Calculated properties

At the r2SCAN level, GdNiIn5 (space group P4/mmm) shows a mean linear thermal expansion at 300 K in the full quasi-harmonic approximation by r2SCAN of 18.3 10⁻⁶/K and a share of the positive part of the expansion at 300 K that modes with a negative Grüneisen parameter cancel, by r2SCAN of 0.00 %.
At the r2SCAN level, La3Ni2B2N3 (space group I4/mmm) shows a mean linear thermal expansion at 300 K in the full quasi-harmonic approximation by r2SCAN of 10.5 10⁻⁶/K and a share of the positive part of the expansion at 300 K that modes with a negative Grüneisen parameter cancel, by r2SCAN of 0.00 %.
According to r2SCAN, ZrTa2C3 (space group P-3m1) has a mean linear thermal expansion at 300 K in the full quasi-harmonic approximation by r2SCAN of 6.0 10⁻⁶/K and a share of the positive part of the expansion at 300 K that modes with a negative Grüneisen parameter cancel, by r2SCAN of 0.00 %.
According to r2SCAN, Zn2SnO4 (space group P4122) has a mean linear thermal expansion at 300 K in the full quasi-harmonic approximation by r2SCAN of 7.5 10⁻⁶/K and a share of the positive part of the expansion at 300 K that modes with a negative Grüneisen parameter cancel, by r2SCAN of 0.00 %.
According to r2SCAN, HgBeS2 (space group I-42d) has a mean linear thermal expansion at 300 K in the full quasi-harmonic approximation by r2SCAN of 8.3 10⁻⁶/K and a share of the positive part of the expansion at 300 K that modes with a negative Grüneisen parameter cancel, by r2SCAN of 1 %.
According to r2SCAN, Hf2GeSb3 (space group P-4m2) has a mean linear thermal expansion at 300 K in the full quasi-harmonic approximation by r2SCAN of 11.9 10⁻⁶/K and a share of the positive part of the expansion at 300 K that modes with a negative Grüneisen parameter cancel, by r2SCAN of 0.00 %.
At the r2SCAN level, ZrNbC2 (space group R-3m) shows a mean linear thermal expansion at 300 K in the full quasi-harmonic approximation by r2SCAN of 6.3 10⁻⁶/K and a share of the positive part of the expansion at 300 K that modes with a negative Grüneisen parameter cancel, by r2SCAN of 0.00 %.
According to r2SCAN, HfNbO4 (space group I41md) has a mean linear thermal expansion at 300 K in the full quasi-harmonic approximation by r2SCAN of 0.1 10⁻⁶/K and a share of the positive part of the expansion at 300 K that modes with a negative Grüneisen parameter cancel, by r2SCAN of 93 %.
According to r2SCAN, CaHfN2 (space group R-3m) has a mean linear thermal expansion at 300 K in the full quasi-harmonic approximation by r2SCAN of 9.2 10⁻⁶/K and a share of the positive part of the expansion at 300 K that modes with a negative Grüneisen parameter cancel, by r2SCAN of 0.00 %.
According to r2SCAN+rVV10, spinel Lu2MgS4 has a mean linear thermal expansion at 300 K in the full quasi-harmonic approximation by r2SCAN of 6.7 10⁻⁶/K and a share of the positive part of the expansion at 300 K that modes with a negative Grüneisen parameter cancel, by r2SCAN of 12 %.
According to r2SCAN, VSe (space group P63/mmc) has a mean linear thermal expansion at 300 K in the full quasi-harmonic approximation by r2SCAN of 11.6 10⁻⁶/K and a share of the positive part of the expansion at 300 K that modes with a negative Grüneisen parameter cancel, by r2SCAN of 0.00 %.
According to r2SCAN+rVV10, Cu2CdSiSe4 (space group Pmn21) has a mean linear thermal expansion at 300 K in the full quasi-harmonic approximation by r2SCAN of 9.6 10⁻⁶/K and a share of the positive part of the expansion at 300 K that modes with a negative Grüneisen parameter cancel, by r2SCAN of 11 %.
According to r2SCAN+rVV10, Bi2In4S9 (space group P21/m) has a mean linear thermal expansion at 300 K in the full quasi-harmonic approximation by r2SCAN of 10.5 10⁻⁶/K and a share of the positive part of the expansion at 300 K that modes with a negative Grüneisen parameter cancel, by r2SCAN of 8 %.
At the r2SCAN level, Nb5Pd4P4 (space group I4/m) shows a mean linear thermal expansion at 300 K in the full quasi-harmonic approximation by r2SCAN of 9.4 10⁻⁶/K and a share of the positive part of the expansion at 300 K that modes with a negative Grüneisen parameter cancel, by r2SCAN of 0.00 %.
According to r2SCAN, Y3Ni6Ge2 (space group Im-3m) has a mean linear thermal expansion at 300 K in the full quasi-harmonic approximation by r2SCAN of 14.6 10⁻⁶/K and a share of the positive part of the expansion at 300 K that modes with a negative Grüneisen parameter cancel, by r2SCAN of 0.00 %.
According to r2SCAN+rVV10, La2AlSb4 (space group P-4m2) has a mean linear thermal expansion at 300 K in the full quasi-harmonic approximation by r2SCAN of 11.2 10⁻⁶/K and a share of the positive part of the expansion at 300 K that modes with a negative Grüneisen parameter cancel, by r2SCAN of 2 %.